We ran r2SCAN+rVV10 with HSE06 band edges on P6/mmm AlB2(0001) on Fm-3m Li2Te(111) (remark: this method failed a lab check: a barrier's change between two metals on one substrate) and found that its electron barrier is 2.80 eV and its hole barrier is 0.12 eV. When the Hg0.3125Zn0.6875Se0.9375Te0.0625/Hg0.375Zn0.625S0.375Se0.625 heterojunction (substrate: ZnSe(001)) is calculated with HSE06 with spin–orbit coupling, the electron barrier from the first layer into the second is -0.099 eV, the hole barrier from the first layer into the second is 0.290 eV, the calculated first layer's gap is 1.158 eV and the calculated second layer's gap is 1.349 eV. When monolayer WSe2 on Cu(111) is calculated with r2SCAN+rVV10, the unrelaxed work of separation is 0.802 J/m², the spacing is 2.552 Å, the work function of the contact is 4.932 eV and the change of vacuum level on adding the sheet is -0.810 eV. When a film of hexagonal Nb2AlC(0001) on tetragonal Cu2ZnGeSe4(101) is calculated with r2SCAN+rVV10 (remark: this method failed a lab check: work of separation), the work of separation is 3.45 J/m².